* MoS2Br12 (C2/m): r²SCAN+U+rVV10 net magnetic moment 0.00 μB/atom
* Na3Ca2UTe6 (C2/m): r²SCAN+rVV10 energy above hull 0.0 meV/atom, cohesive energy 3.75 eV/atom, density 5.04 g/cm³, formation energy with spin-orbit coupling -1.354 eV/atom
* tetragonal Ce2USe4 (I-42d, #122): r²SCAN+rVV10 mean Bader charge (Ce) 1.67 e, mean Bader charge (U) 1.71 e, mean Bader charge (Se) -1.26 e
* orthorhombic Yb2Pd3Ge5 (Ibam, #72): r²SCAN electrons per atom (filled shells, Ge 4s) 1.3, band centre from the Fermi level (filled shells, Ge 4s) -8.89 eV, electrons per atom (filled shells, Ge 4p) 2.7, band centre from the Fermi level (filled shells, Ge 4p) -3.56 eV